compound  space group  case  method  remark  result
alpha-quartz SiO2  -  N–Na defect pair (N_O–Na_i), charge +1, spin 1/2, about C1 symmetry, nucleus: Na with 5 O at 2.16 to 2.53 Å and 1 N at 2.43 Å, part of the defect, 2.43 Å from the atom with the most spin  PBEsol on HSE06 geometries  -  e²qQ/h for ²³Na -4.57 MHz; site spin magnetisation (Voronoi-cell integration) -0.001 electrons
(001)-oriented anatase TiO2 after surface hydroxylation (4.7 × 10¹⁴ terminal OH groups/cm²)  -  surface O atom (bonded to H and Ti, and to Ti of the adsorbate; donating an H bond to O; 0.1 Å above the adsorbate-free surface's top heavy atom) beside the adsorbed product of the step O-TiI3* + H2O → O-TiI2(OH)* + HI (earlier: TiI4 binds at O-H and loses I as HI), adsorption density 0.78 nm⁻²  HSE06 ΔSCF on r²SCAN+rVV10 geometries  its lab check passed, but had no case like this; the real surface's full reconstruction is left out; the product may have lower forms  O 1s core-level binding energy (CLBE, from the surface's pre-adsorption vacuum level, aligned to one measured peak) 536.54 eV; O 1s relative binding energy (substrate line set to zero) 0.79 eV
interfacial Ni in the Rh(111)/bcc-Ta(110) coincidence-lattice supercell  -  interfacial solute density of one atom per 0.75 nm², 6:5 surface cells in coincidence at 19.5°, tantalum layer strained by -0.4% and -2.4%  r2SCAN  this method missed its lab check; an idealized interface, with no sites tried inside the Ta; the host has moments that may be an artifact; the conductor would break within itself first  effect of solute on work of separation, per solute atom, Rice-Wang (positive = cohesion-enhancing, negative = embrittling), Rh-side fracture surface carrying the solute -0.11 eV; ΔW_sep (solute on the Rh fracture surface) -0.02 J/m2
AlN  -  Ca–Sc defect pair (Ca_Al–Sc_Al), charge +1, spin 1, about Cs symmetry, nucleus: Sc with 4 N at 2.02 to 2.08 Å, part of the defect, 4.7 Å from the atom with the most spin  r²SCAN on HSE06 geometries  transition-metal guests' couplings missed their lab check  Fermi contact hyperfine coupling of ⁴⁵Sc -0.12 MHz; anisotropic hyperfine constant b of ⁴⁵Sc (A∥ = a + 2b) 0.03 MHz
oxygen vacancy with incorporated hydrogen near the interface between amorphous ZrO2 and the amorphous Al2O3 beneath it  -  d_int = 0.1 Å (in a-Al2O3, from interface #1)  r2SCAN  one site in one model; the glass itself may hold the carrier; the same calculation in HSE06 missed its lab check  defect level (+1/0) above EV of a-ZrO2 3.80 eV
Si(100) 2×1 with both atoms of every dimer bearing one F  -  etch step (*Si)2(*SiF)CF + F(g) → (*Si)(*SiF)CF2 + *Si• (F• breaking the C-Si back bond, from the C side; C in place of the reacting Si atom), 1.18 nm² supercell  HSE06-D3(BJ)//r²SCAN+rVV10  not checked against measurements  E(product) − E(separated reactants) -1.99 eV
gaseous BCl2(iPr-amd)  -  name: dichloro(N,N'-diisopropylacetamidinato)borane  ωB97X-D3(BJ)  -  center-to-ligand B-Cl separation 1.826 Å; center-to-ligand B-N separation 1.577 Å; angle Cl-B-Cl 113 degrees; smallest angle between B–Cl and B–N bonds at the same B atom 114 degrees; largest Cl–B–N bond angle 115 degrees; angle N-B-N 82 degrees
aqueous-phase silicon–nitrogen bond hydrolysis assisted by NH3 in silicon nitride modeled as the Si(NHSiH3)2(NH2)-NHSiH3 cluster  -  3 extra explicit H2O, [etchant] = 1 M, associative pathway  ωB97M-V/SMD//B3LYP-D4  this method missed its lab check  electronic energy of INT3 (adduct) relative to the separated reactants -11.7 kJ mol⁻¹; TS4 electronic energy for the H-transfer step referenced to the reactants at infinite separation -5.8 kJ mol⁻¹; relative electronic energy of intermediate 4 (adduct, separated reactants = 0) -32.1 kJ mol⁻¹; relative electronic energy of the Si–N bond-breaking transition state TS5 (separated reactants as zero) -29.0 kJ mol⁻¹; electronic energy of the post-reaction complex with respect to the separated reactants -93.6 kJ mol⁻¹
La-doped antipolar orthorhombic Pbca HfO2 with 12.5% La on the cation sites and 3.12% charge-compensating O vacancies on the O sites  -  Hf28La4O62 SQS supercell, one configuration, matched to the polar phase's (111) plane at 0% biaxial strain, own lowest-energy orientation  r²SCAN+rVV10  not checked against measurements  calculated band gap Eg (counting any defect levels) 4.37 eV
monoclinic HfO2  -  La–Cu defect pair (La_Hf–Cu_i), spin magnetic moments of 1 and 0 μB in charge states -1 and -2, respectively  r2SCAN  one charge is never the lowest (negative U); this method missed its lab check  (−1/−2) CTL above the VBM 3.98 eV; (−1/−2) CTL below the CBM 0.60 eV
Ta2N  P-31m, No. 162  Sc diffusion by exchange with a vacancy, Ta-site substitutional–vacancy pair, vacancy also on the Ta site  optB86b-vdW on r²SCAN geometries  the same calculation in r2SCAN missed its lab check  activation energy of diffusion at a fixed vacancy concentration 3.64 eV
A-La2O3  -  O-site N (N_O), μ_tot(q = +6) = 1 μB, μ_tot(q = +5) = 0 μB, q = +5 in a metastable atomic configuration  HISS  it has rearranged away from the named sites; one charge is never the lowest (negative U); an unsure charge correction; such values missed their lab check  relaxation energy in charge state +6, from the equilibrium geometry of charge state +5 1.63 eV; Huang–Rhys factor S for relaxation in charge state +6 from the geometry of charge state +5 46; effective phonon energy at charge +6, +6/+5 configuration coordinate 32 meV; relaxation energy in charge state +5, from the equilibrium geometry of charge state +6 1.84 eV; Huang–Rhys factor S for relaxation in charge state +5 from the geometry of charge state +6 48; effective phonon energy at charge +5, +6/+5 configuration coordinate 36 meV
diamond (C)  -  Mg interstitial (Mg_i), neutral charge state  PBEsol (partly with r²SCAN force constants) + T-matrix  not checked against measurements; from a small supercell, whose images affect the defect strongly  lowest phonon scattering resonance frequency (sharp or broad) from phase-shift analysis 7.7 THz
CHCN on Co/Si-terminated CoSi2(110)  -  -  RPBE//rev-vdW-DF2  the same calculation in rev-vdW-DF2 missed its lab check  E_f [CH4(g)/NH3(g)/H2(g) reference] 4.10 eV
gaseous Nb(OEt)  -  name: ethoxoniobium  G0W0@ωB97X-D3(BJ)//ωB97X-D3(BJ)  not checked against measurements  BE of occupied level 13 (levels counted from the highest, degeneracies grouped) 37.8 eV; BE of occupied level 14 (levels counted from the highest, degeneracies grouped) 39.2 eV
thermal ALD of Pt on Pt(111) from Pt(CH3)2(cod), then (CH3)2NNH2  -  doses: 10 Pa for 2 s then 100 Pa for 10 s, with 5 s purges, cod: 1,5-cyclooctadiene  a mean-field microkinetic model on RPBE//rev-vdW-DF2 (worse than guessing on published processes)  this model missed its lab check; the precursor already loosens a ligand as it lands; the model has no sink for the precursor's carbon, so any that stays limits growth; no growth of Pt; that may be false, as this functional puts deposition too far uphill  net Pt gain per ALD cycle at a substrate temperature of 100 °C 0.00 atoms/nm²; net Pt gain per ALD cycle at a substrate temperature of 200 °C 0.00 atoms/nm²; net Pt gain per ALD cycle at a substrate temperature of 300 °C 0.00 atoms/nm²; net Pt gain per ALD cycle at a substrate temperature of 400 °C 0.00 atoms/nm²